HSE06 on r2SCAN geometries (VASP) run on hexagonal cadmium selenide (CdSe) (P63mc), Sc_Cd at the (0001) I2 stacking fault, +1 charge state, referenced to the corresponding bulk site on the energetically favored side of the polar fault (remark: not checked against measurements; uncertain by about 0.01 eV from the potential step across the fault) finished: site energy at 0.4 Å from the fault center toward the cation face (cubic stacking) = 0.054 eV, relative energy of the site in a cubic-stacked layer 3.1 Å from the fault centre towards the anion-terminated face = 0.016 eV
RPBE on rescaled r2SCAN geometries (VASP) run on cubic gold (Au) (Fm-3m), Te solute atom at an Au lattice site, coherent TB on (111),, vs. its position in the bulk host (remark: not checked against measurements) finished: relative energy of the site with local hexagonal stacking at a distance of 0.0 Å from the middle of the fault = -0.052 eV, E_seg (cubic stacking, 2.4 Å from the fault midplane) = -0.046 eV